Computed values

Formula, Space group, Case, Method, Result
cubic MgHfAgAu, F-43m, 197Au Mössbauer spectroscopy, r²SCAN, Au quadrupole splitting 0.00 mm/s
CaSn4Se6, P1, -, r²SCAN+rVV10, computed band gap 0.56 eV
cubic NbMo2Cr, F-43m, -, r²SCAN, unscreened Drude plasma frequency ħω_p 5.83 eV; lowest plasmon energy 11.04 eV; negative of the ratio of the real to the imaginary part of the permittivity at 633 nm 0.11; solar absorptance at zero transmittance 35 %; fraction of daylight transmitted by a 10-nm-thick film 13 %; average interband ε₂ between 800 and 2500 nm 47
tetragonal SrPtSn3, I4mm, -, r²SCAN, imaginary part of the dielectric constant due to interband transitions at 0.5 eV 44; imaginary part of the dielectric constant due to interband transitions at 0.75 eV 41; imaginary part of the dielectric constant due to interband transitions at 1 eV 38; imaginary part of the dielectric constant due to interband transitions at 1.25 eV 22; imaginary part of the dielectric constant due to interband transitions at 1.5 eV 20; imaginary part of the dielectric constant due to interband transitions at 2 eV 23
trigonal Sr3Mn2TiO9, P-3m1, -, r²SCAN+U, stiffness coefficient c11 361 GPa; stiffness coefficient c12 105 GPa; stiffness coefficient c13 101 GPa; stiffness coefficient c33 363 GPa; stiffness coefficient c44 124 GPa; stiffness coefficient c14 6.0 GPa
orthorhombic Y2PdAg3, Pmm2, -, r²SCAN, average volume per atom 21.6 A^3/atom
Ca2MnPd9, P4/mmm, -, r²SCAN, "3d orbital population per Mn atom (occupied states) 5.4; manganese 3d band centre (filled states only, Fermi level at zero) -2.97 eV; 4d orbital population per Pd atom (occupied states) 9.5; palladium 4d band centre (filled states only, Fermi level at zero) -2.39 eV"
monoclinic In5Sn, C2/m, -, r²SCAN, B_0 42 GPa